Computed values

| compound | symmetry | method | remark | mixing enthalpy (reference states: S and Se, both in space group P3121) [meV/atom] |
|---|---|---|---|---|
| Se2S | C2, No. 5 | PBE+D4 | doubtful: the cell and its end members may not have kept one structure | 26.91 |
| SeS2 | C2, No. 5 | r2SCAN+D3(BJ) | doubtful: it includes the strain energy of another functional's geometry | 26.51 |